First-principles data

| Formula | Space group | Case | Method | Remark | Electron affinity [eV] |
|---|---|---|---|---|---|
| rhombohedral In3Al2N2P3 (11-20) | R3m | film thickness 7.6 Å | optB88-vdW | - | 4.58 |
| NiMoO4 | Cmcm | (110) surface, 14.1 Å film | HSE06 | - | 3.28 |
| orthorhombic SrPtO3 (110) | Cmcm | film thickness 12.2 Å | BEEF-vdW | - | 4.47 |
| orthorhombic ordered Cd0.4Hg0.6Te (100) | Imm2 | film thickness 4.6 Å | r²SCAN | - | 3.53 |
| GaAlNP | Pmc21 | (110) surface, 15.2 Å film | r²SCAN | - | 4.04 |
| Li3YAs2 | - | (10-10) film, roughly 11 angstroms thick, using the ordered phase's crystallographic axes | HSE06 | - | 3.49 |
| RhBr3 | C2/m | sheet, 1 layer | HSE06+D3 | - | 4.19 |
| monoclinic Zr2TiS4Se2 | Cm | sheet, 1 layer thick | HSE03 | doubtful | 5.25 |
| tetragonal Cs2NbSeCl5 (100) | I4mm | film thickness 10.9 Å | LDA | - | 4.82 |
| rhombohedral Pt3PdSe8 | R-3m | sheet, 2L | rVV10 | - | 5.17 |
| KScSe2 | - | (11-20) film, roughly 14 angstroms thick, using the ordered phase's crystallographic axes, outermost potassium atoms replaced by cesium | r²SCAN | - | 1.99 |
| SnGe3 | Cmcm | (001) surface, 8.3 Å film, hydrogen-capped | HSE06 | - | 3.32 |